Computed values

r2SCAN-D4//ωB97M-V gives the gas-phase reaction GaBr3 + NH3 → GaBr2(NH2) + HBr (remark: not checked against measurements; the saddle lies below the separated products; the barrier from the reactants' complex may be much higher) an activation enthalpy at 298 K (one step, from separated reactants) of 43.3 kJ/mol.
CCSD(T)//PBE0-D3(BJ) predicts that the gas-phase reaction GeH3(OEt) → GeH4 + MeCHO (remark: not checked against measurements) has an activation enthalpy at 298 K (one step) of 273.5 kJ/mol.
PW6B95-D3(BJ)//ωB97X-D3(BJ) predicts that the gas-phase protolysis HfCl4 + HI → HfCl3I + HCl (remark: the same calculation in ωB97M-V missed its lab check on activation energies) has an activation enthalpy at 298 K (from separated reactants, singlet path) of 31.5 kJ/mol.
r2SCAN-D4//PBE0-D3(BJ) gives the gas-phase reaction Rh(C5Me5)(chd) + NH3 → Rh(NH2)(chd) + C5Me5H (chd: 1,3-cyclohexadiene) (remark: not checked against measurements; the saddle lies below the separated products; the barrier from the reactants' complex may be much higher) an activation enthalpy at 298 K (one step, from separated reactants) of 157.7 kJ/mol.
r2SCAN-D4//PBE0-D3(BJ) predicts that the gas-phase reaction CoCp(chd) + NH3 → Co(NH2)(chd) + CpH (chd: 1,3-cyclohexadiene) (remark: not checked against measurements; the saddle lies below the separated products; the products need a change of spin; the barrier from the reactants' complex may be much higher) has an activation enthalpy at 298 K (one step, from separated reactants) of 176.1 kJ/mol.
PBE0-D3(BJ) predicts that the gas-phase reaction BiH3 + NH3 → BiH2(NH2) + H2 (remark: not checked against measurements; the barrier from the reactants' complex may be much higher) has an activation enthalpy at 298 K (one step, from separated reactants) of 160.8 kJ/mol and an activation entropy at 298 K and 1 bar (one step, from separated reactants) of -130 J/(mol K).
PW6B95-D3(BJ)//ωB97X-D3(BJ) gives the vapor-phase conversion of RhCl(PF3)2 into Rh(SiH3)2Cl(PF3)2 via Si2H6 oxidative addition (remark: the same calculation in ωB97M-V missed its lab check on activation energies) an activation enthalpy at 298 K (from separated reactants, singlet path) of -89.1 kJ/mol.
r2SCAN-D4//PBE0-D3(BJ) gives the gas-phase reaction Al(nBu)Cl2 → AlHCl2 + C4H8 (C4H8: 1-butene) (remark: the same calculation in ωB97M-V missed its lab check; the saddle lies below the separated products) an activation enthalpy at 298 K (one step) of 120.3 kJ/mol.
ωB97M-V//PBE0-D3(BJ) gives the gas-phase reaction Al(CH3CH2CH2CH2)(CH3)2 → Al(C2H5)(CH3)2 + C2H4 (remark: this method missed its lab check on main-group barriers) an activation enthalpy at 298 K (one step) of 166.3 kJ/mol.
ωB97M(2)//PBE0-D3(BJ) predicts that the gas-phase reaction SiH3(NMe2) + H2O → SiH2(NMe2)(OH) + H2 (remark: not checked against measurements; the barrier from the reactants' complex may be much higher) has an activation enthalpy at 298 K (one step, from separated reactants) of 131.4 kJ/mol.
ωB97M(2)//PBE0-D3(BJ) predicts that the gas-phase reaction InCl2(NHEt) → InHCl2 + HN=CHMe (remark: not checked against measurements) has an activation enthalpy at 298 K (one step) of 148.1 kJ/mol.
ωB97M(2)//PBE0-D3(BJ) gives the gas-phase reaction Ta(NMe2)5 + HF → TaF(NMe2)4 + HNMe2 (remark: not checked against measurements; the reactants first form a complex; the barrier from the reactants' complex may be much higher) an activation enthalpy at 298 K (one step, from separated reactants) of -38.6 kJ/mol.
ωB97M(2)//PBE0-D3(BJ) predicts that the gas-phase reaction CH3CH2I → C2H4 + HI (remark: the same calculation in ωB97M-V missed its lab check on main-group barriers) has an activation enthalpy at 298 K (one step) of 230.9 kJ/mol.
ωB97M-V//ωB97X-D3(BJ) gives the gas-phase reaction Hf(CH3O)3Cp + HOSiH2OSiH2OH → Hf(OSiH2OSiH2OH)(CH3O)2Cp + CH3OH (second reactant: a molecular model of a pair of neighbouring silanols; surface modeled: silica) (remark: not checked against measurements; the saddle lies below the separated products; a proton relay through the neighboring OH wasn't searched, and can be far lower) an activation enthalpy at 298 K (from separated reactants, singlet path) of -58.2 kJ/mol.
PW6B95-D3(BJ)//ωB97X-D3(BJ) predicts that the gas-phase ligand exchange SnCl4 + Al(C2H5)3 → Sn(C2H5)Cl3 + Al(C2H5)2Cl (remark: not checked against measurements) has an activation enthalpy at 298 K (from separated reactants, singlet path) of -18.3 kJ/mol.
PBE0-D3(BJ) gives the gas-phase reaction Sb(NEtMe)3 → SbH(NEtMe)2 + MeN=CHMe (remark: not checked against measurements) an activation enthalpy at 298 K (one step) of 235.1 kJ/mol and an activation entropy at 298 K and 1 bar (one step) of -2 J/(mol K).